With PET-OMat-S (machine-learned potential), we obtain for Zn5S4Se (Imm2) a volume per atom of 21 Å^3/atom.
With DFT (PBEsol), we obtain for Zr3Pd4Bi2As2 (I-42m) a single-crystal elastic constant C44 of 41.82 GPa, a max. Γ phonon freq. (computed cell) of 230.7 cm^-1, an E_mix (ref. Zr3Pd4As4 and Zr3Pd4Bi4, both I-42m) of 40.81 meV/atom, a Poisson's ratio from the Hill-averaged bulk and shear moduli of 0.349, a longitudinal wave velocity of the polycrystalline aggregate of 4.256 km/s and a transverse sound velocity v_t of the polycrystalline aggregate of 2.048 km/s.
Calculations on MgAl2HfO6 (R3) with DFT (r2SCAN) yield a calculated direct band gap of 5.864 eV.
Calculations on TlInS (Cmcm) (at the lattice parameters of KInS) with HISS yield an electronic density of states near the Fermi level (within about 0.2 eV) of 0.096 states/eV per atom.
With hybrid DFT (HSE06), we obtain for Rb6OTe2 (Fm-3m) a calculated VBM–CBM gap of 2.1 eV.
With DFT (PBEsol), we obtain for ScLa2Ga3 (P4/mmm) a volume per atom of 23 Å^3/atom.
With hybrid DFT (HSE06), we obtain for RbMg4Sb3 (R-3m) a calculated VBM–CBM gap of 1.2 eV.
With DFT (PBEsol), we obtain for RaP2O6 (P-31m) (remark: without LO-TO splitting) a highest optical phonon frequency at Γ of 891 cm^-1.